First-principles data

Formula & System & Functional & Remark & gas-phase ΔE$_{el}$ part of the activation Gibbs energy at 25 °C [kJ/mol] & Continuum solvation contribution to the Gibbs energy of activation at 25 °C [kJ/mol] & Vibrational zero-point term in the activation Gibbs energy at T = 25 °C [kJ/mol] & Finite-temperature enthalpy correction to the Gibbs free energy barrier (without ZPVE) at 25 °C [kJ/mol] & −TΔS contribution to ΔG‡ at 25 °C [kJ/mol] \\
\hline
the aqueous cleavage of the Si-C bond of SiF-CH2 at a corner of the cage Si4(CH2)6, whose other corners bear H (a cluster model of SiC) by HF2⁻ & 3 further explicit waters, etchant at 1 mol/L, associative path & ωB97M-V/SMD//B3LYP-D4 & this method missed its lab check & 34.1 & 70.4 & 2.0 & 2.5 & 50.1 \\
Ga–O bond cleavage in GaF$_{2}$(H$_{2}$O)-OGa(OH)$_{2}$(H$_{2}$O) (a cluster model of Ga$_{2}$O$_{3}$) by HF$_{2}$⁻ in aqueous solution & 3 added explicit waters, c(etchant) = 1 mol/L, via initial addition of the new group to the metal & ωB97M-V/SMD//B3LYP-D4 & this method missed its lab check; the metal has fewer neighbors than in many solids, so may react far more easily than its film; the metal may hold too few waters; ωB97M-V's barriers on metals are below measured ones; forms with a further bridge, which can be much lower, were left out & -43.9 & 84.5 & -4.7 & -0.6 & -1.2 \\
the aqueous cleavage of the Si-O bond of SiF3-OSi(OH)3 (a cluster model of SiO2) by water (helped by ethylenediamine) & 3 further explicit waters, etchant at 1 mol/L, associative path & ωB97M-V/SMD//B3LYP-D4 & this method missed its lab check & 64.2 & -22.4 & -4.0 & -0.7 & 1.8 \\
Ge–H bond cleavage in the germanium cluster model Ge(GeH$_{3}$)(OH)$_{2}$-H by OH⁻ in aqueous solution & 3 additional explicit water molecules, 1 M etchant, associative mechanism & ωB97M-V/SMD//B3LYP-D4 & this method missed its lab check; ωB97M-V's barriers for Ge and SiGe are far above those from measured etch rates & -45.3 & 75.1 & 6.9 & -4.4 & 62.7 \\
the aqueous cleavage of the Si-C bond of SiF3-CH3 (a cluster model of a low-k organosilicate) by F⁻ with NH4⁺ & 3 further explicit waters, etchant at 1 mol/L, its parts already together, associative path & ωB97M-V/SMD//B3LYP-D4 & this method missed its lab check & 202.8 & -75.9 & -7.5 & -5.2 & 13.5 \\
the aqueous cleavage of the Si-O bond of Si(CH3)(OH)2-OSiH3 (a cluster model of a low-k organosilicate) by water (helped by NH4⁺) & 3 further explicit waters, etchant at 1 mol/L, associative path & ωB97M-V/SMD//B3LYP-D4 & this method missed its lab check & 36.4 & 2.0 & 10.5 & -9.9 & 74.6 \\
Si–Br bond cleavage by F⁻ in SiH$_{2}$(SiH$_{3}$)–Br (a cluster model of halogen-etched silicon) in aqueous solution & 3 additional explicit water molecules, 1 M etchant, associative mechanism & ωB97M-V/SMD//B3LYP-D4 & this method missed its lab check; rough, as its top isn't a saddle & -58.1 & 33.9 & 5.1 & 1.5 & 48.3 \\
aqueous cleavage of the Si-Si bond of SiH2(OH)-SiH2BH3⁻ (a cluster model of boron-doped silicon) by F⁻ & 3 additional explicit water molecules, 1 M etchant, associative mechanism & ωB97M-V/SMD//B3LYP-D4 & this method missed its lab check; continuum solvation is poor at so high a charge & 292.4 & -227.6 & 0.6 & -5.7 & 66.4 \\
aqueous cleavage of the Si-Si bond of Si(OSiH3)2(SiH3)-SiH3 (a cluster model of silicon under its native oxide) by water & pure water, 3 explicit water molecules added, direct reaction, no adduct formed & ωB97M-V/SMD//B3LYP-D4 & this method missed its lab check & 128.1 & -83.9 & -3.4 & -1.9 & 50.9 \\
aqueous Si-O bond rupture in the Si(NH$_{2}$)(OH)$_{2}$-OSiH$_{3}$ cluster model of Si oxynitride with HF$_{2}$⁻ as the etching species & 3 additional explicit water molecules, 1 M etchant, associative mechanism & ωB97M-V/SMD//B3LYP-D4 & this method missed its lab check; probably overstates the barrier, as another protonated group would leave first & 47.7 & 12.3 & -3.9 & -2.7 & 6.7 \\
Si–O bond cleavage in Si(OH)$_{3}$-OTi(OH)$_{3}$ (titanium silicate cluster model) by HF with H$_{3}$O⁺ in aqueous solution & 3 additional explicit water molecules, 1 M preassociated etchant, associative pathway & ωB97M-V/SMD//B3LYP-D4 & this method missed its lab check; the metal has fewer neighbors than in many solids, so may react far more easily than its film; the metal may hold too few waters; forms with a further bridge, which can be much lower, were left out & -126.1 & 90.0 & 18.9 & -3.9 & 64.1 \\
F⁻-induced scission of the Al–O bond of Al(OH)$_{2}$(H$_{2}$O)-OSi(OH)$_{3}$ (a model cluster for Al silicate) in water & 3 added explicit waters, c(etchant) = 1 mol/L, via initial addition of the new group to the metal & ωB97M-V/SMD//B3LYP-D4 & this method missed its lab check; the metal has fewer neighbors than in many solids, so may react far more easily than its film; the metal may hold too few waters; ωB97M-V's barriers on metals are below measured ones; forms with a further bridge, which can be much lower, were left out & 67.9 & -1.1 & -5.8 & -6.1 & 12.7 \\
the aqueous cleavage of the Si-F bond of Si(SiH3)3-F (a cluster model of silicon after a halogen's etch) by water & 6 further explicit waters, in pure water, associative path & ωB97M-V/SMD//B3LYP-D4 & this method missed its lab check & 27.1 & -14.2 & -2.7 & -2.0 & 54.1 \\
the aqueous cleavage of the Si-N bond of Si(OH)3-NH2 (a cluster model of silicon nitride) by water (helped by HF) & 3 further explicit waters, etchant at 1 mol/L, associative path & ωB97M-V/SMD//B3LYP-D4 & this method missed its lab check; another path, with a much lower barrier, may be taken instead; ωB97M-V's Si-N barriers are far below those from measured etch rates & -46.2 & -17.8 & 21.6 & -4.1 & 59.9 \\
reaction of the F⁻ anion with SiH$_{2}$(OH)–Ge(GeH$_{3}$)$_{3}$ (model compound for SiGe) that cleaves the Si–Ge linkage in water & 3 additional explicit water molecules, 1 M etchant, associative mechanism & ωB97M-V/SMD//B3LYP-D4 & this method missed its lab check; ωB97M-V's barriers for Ge and SiGe are far above those from measured etch rates & -110.0 & 87.8 & 12.0 & -2.8 & 60.7 \\
HBr-mediated Ga–N bond scission in the GaN model cluster GaCl$_{2}$(H$_{2}$O)-NH$_{2}$ in water & via initial addition of the incoming ligand to the metal, 1 M etchant as a preformed complex, 3 added explicit waters & ωB97M-V/SMD//B3LYP-D4 & this method missed its lab check; the metal has fewer neighbors than in many solids, so may react far more easily than its film; the metal may hold too few waters; ωB97M-V's barriers on metals are below measured ones & 50.8 & 4.2 & -6.9 & -2.0 & 4.7 \\
H$_{3}$PO$_{4}$-mediated Ge–Si bond scission in the SiGe model cluster GeH$_{2}$(SiH$_{3}$)-SiH$_{3}$ in water & with 3 extra water molecules treated explicitly, 1 mol L⁻¹ etchant, direct pathway involving no adduct & ωB97M-V/SMD//B3LYP-D4 & this method missed its lab check; ωB97M-V's barriers for Ge and SiGe are far above those from measured etch rates & 86.8 & 46.1 & -3.5 & -2.3 & 58.9 \\
Si–O bond-breaking reaction with two HF in aqueous etching of SiO$_{2}$, modeled by the Si(OSiH$_{3}$)$_{3}$-OH cluster & 3 additional explicit water molecules, 1 M preassociated etchant, associative pathway & ωB97M-V/SMD//B3LYP-D4 & this method missed its lab check & -8.2 & -7.2 & 16.0 & -4.9 & 69.5 \\
W–O bond cleavage in WO$_{2}$(OH)-OWO$_{2}$OH (a cluster model of WO$_{3}$) by OH⁻ in aqueous solution & 1 M etchant, +2 explicit H2O, hydrolytic cleavage & ωB97M-V/SMD//B3LYP-D4 & this method missed its lab check; the metal has fewer neighbors than in many solids, so may react far more easily than its film; the metal may hold too few waters; ωB97M-V's barriers on metals are below measured ones; forms with a further bridge, which can be much lower, were left out & -5.6 & 27.6 & -8.2 & 0.5 & -1.6 \\
the aqueous cleavage of the Ge-H bond of GeH2(GeH3)-H (a cluster model of germanium) by water & 3 further explicit waters, in pure water, direct path with no adduct & ωB97M-V/SMD//B3LYP-D4 & this method missed its lab check; ωB97M-V's barriers for Ge and SiGe are far above those from measured etch rates & 186.5 & -35.1 & -6.2 & -2.8 & 46.9 \\
MoO$_{3}$ etching by aqueous HF$_{2}$⁻ plus NH$_{4}$⁺ (cluster MoO$_{2}$(OH)-OMoO$_{2}$OH, Mo-O bond broken) & via initial addition of the incoming ligand to the metal, 1 M etchant as a preformed complex, 3 added explicit waters & ωB97M-V/SMD//B3LYP-D4 & this method missed its lab check; the metal has fewer neighbors than in many solids, so may react far more easily than its film; the metal may hold too few waters; ωB97M-V's barriers on metals are below measured ones; forms with a further bridge, which can be much lower, were left out & -61.2 & 2.3 & 12.5 & -5.1 & 68.8 \\
the aqueous cleavage of the Si-N bond of Si(OH)3-NH2 (a cluster model of silicon nitride) by H3PO4 & 2 further explicit waters, etchant at 1 mol/L, associative path & ωB97M-V/SMD//B3LYP-D4 & this method missed its lab check; ωB97M-V's Si-N barriers are far below those from measured etch rates & 62.7 & -22.7 & -9.6 & 0.9 & -2.1 \\
aqueous-phase hydrolysis of the Si-O linkage by water in the Si(OH)$_{3}$-OSiH$_{3}$ cluster representing SiO$_{2}$ & 1 further explicit water, in pure water, associative path & ωB97M-V/SMD//B3LYP-D4 & this method missed its lab check & 58.2 & -3.6 & 11.1 & -8.9 & 55.8 \\
aqueous-phase reaction of F⁻ with GeH(SiH$_{3}$)F-H (SiGe cluster model) that breaks the Ge-H bond & 3 additional explicit water molecules, 1 M etchant, associative mechanism & ωB97M-V/SMD//B3LYP-D4 & this method missed its lab check; ωB97M-V's barriers for Ge and SiGe are far above those from measured etch rates & 68.4 & 29.9 & -7.7 & -2.4 & 57.8 \\